| crystal | functional | reaction energy of the hop [eV] | diffusion barrier [eV] |
|---|---|---|---|
| P migration along the Si⁰–Si²⁺–O path at the Si(111)/SiO2 interface under -3.1% strain (model A, entry 60, Si–Si distance 2.39 Å, Si–O–Si angle 147°) | r2SCAN (CP2K, on a learned potential's structure) | 1.89 | 1.89 |
| oxygen diffusion along the O–Si⁴⁺–O pathway around site 38 in a-SiO2 model C (∠Si–O–Si = 127°, 138°) | PET-MAD (a learned potential) | 0.326 | 1.35 |
| Sb diffusion step along Si⁰–Si²⁺–O for entry 20 of Si(111)–SiO2 interface model A (Si–Si separation of 2.39 Å, Si–O–Si angle of 135 degrees) | PET-MAD (a learned potential) | -1.07 | 0.423 |
| O diffusion via Sn(Si⁰ site)→Si²⁺→CH2(O site) in Si(001)/SiO2 interface model A (entry 10, d(Si–Si) = 2.37 Å, ∠Si–O–Si = 138°) | HSE06 | 0.705 | 3.81 |